PBEsol on HSE06 geometries gives a Si_Hf-W_Hf pair in HfZrO4 (hafnium zirconate) [No. 7] (polar orthorhombic phase, Hf/Zr in alternating (001) planes, q = 0, S = 1, approx. C1 symmetry) an integrated spin density summed over all Hf sites of 0.05 electrons, an integrated spin density summed over all O sites of 0.47 electrons, an integrated spin density summed over all Si sites of 0.00 electrons, an integrated spin density summed over all W sites of 1.34 electrons and an integrated spin density summed over all Zr sites of 0.14 electrons.
r2SCAN on HSE06 geometries predicts that a Si_Hf-Zr_Hf pair in ferroelectric orthorhombic hafnium dioxide (spin-1/2 center with charge +1 and roughly C1 symmetry) (remark: the electron may be partly the host's own) has an integrated spin density summed over all Hf sites of -0.01 electrons, an integrated spin density summed over all O sites of 1.02 electrons, an integrated spin density summed over all Si sites of -0.01 electrons and an integrated spin density summed over all Zr sites of 0.00 electrons.